First-principles data

Task: estimate the r2SCAN+rVV10 result for one adsorbed Ta atom on a (111)-oriented Au substrate compressed by 1.5% along both in-plane directions.
Answer: shortest interatomic distance to Au at the top of the lowest hopping barrier 2.49 angstrom, height above the topmost atom of the clean surface at the saddle point of the lowest-barrier hop 1.68 angstrom, atoms-in-molecules (AIM) charge at the saddle point of the minimum-barrier hop 1.27 e and adatom spin moment magnitude (Hirshfeld) at the lowest-barrier hopping saddle point 1.10 Bohr magnetons